DFT results

Within DFT (r2SCAN), rhombohedral SnSi4CGe4 in R3m is found to have a DOS within ~0.2 eV of EF of 0.070 states/eV per atom.